With optB88-vdW//rev-vdW-DF2, we obtain for Ru(CO)5* → Ru(CO)4* + CO* on Al-terminated RuAl(100) with 3.1 CH3CH(CH2)CH3 nm⁻² preadsorbed (1.61 nm² cell) (remark: the same calculation in rev-vdW-DF2 missed its lab check on clean surfaces' barriers) an E_TS − E_IS, with the adsorbed reactant as initial state of 0.80 eV, an E_a,app (from the gas-phase reactant) of -1.04 eV and a change in transition-state energy from the clean surface, with both energies relative to the gas of 0.99 eV.